HSE gives triclinic CuLiP3O9 [P-1, no. 2] a calculated minimum direct band gap of 4.59 eV. r²SCAN gives tetragonal Ga5RhRu4 [P4/mmm, no. 123] a plasma frequency of 6.16 eV, a square root of the mean-square Fermi velocity of 5.24 ×10⁵ m/s, an interconnect figure of merit ρλ of 8.32 ×10⁻¹⁶ Ω m², a lowest Drude plasma frequency of 5.16 eV, a largest principal value of ω_p of 6.60 eV and a ρλ product along the best axis of 7.05 ×10⁻¹⁶ Ω m². r²SCAN gives rhombohedral Mn9Ta2Sc [R-3m, no. 166] a Mn–Mn nearest-neighbor distance of 2.44 Å, a minimum tantalum–manganese bond distance d_min of 2.85 Å and a minimum scandium–manganese bond distance d_min of 2.90 Å. r2SCAN shifted to the HSE06 gap predicts that Ca2SnIrO6 [P21/c] has a calculated absorption onset relative to the band gap of 0.05 eV, a threshold energy for direct absorption of 10 per micrometer of 1.77 eV and a maximum theoretical PV efficiency for a 0.5-micrometer-thick absorber (direct absorption only) of 23.3 %. r²SCAN gives monoclinic GaNi8Sb2 [C2/m, no. 12] a Ni–Ni nearest-neighbor distance of 2.41 Å, a minimum nickel–gallium bond distance d_min of 2.44 Å and a minimum nickel–antimony bond distance d_min of 2.46 Å. r²SCAN predicts that orthorhombic Mo3W2V3 [Immm, no. 71] has an average Bader volume of V of 11.1 Å3, an average Bader volume of W of 17.7 Å3 and an average Bader volume of Mo of 16.5 Å3. r²SCAN gives Eu3Ga8 [Immm] an elastic tensor component C44 of 37.2 GPa, an elastic tensor component C55 of 45.0 GPa and an elastic tensor component C66 of 37.9 GPa. r2SCAN+U predicts that tetragonal NiAs2O4 [P42/mbc, no. 135] has a B_0 of 72 GPa.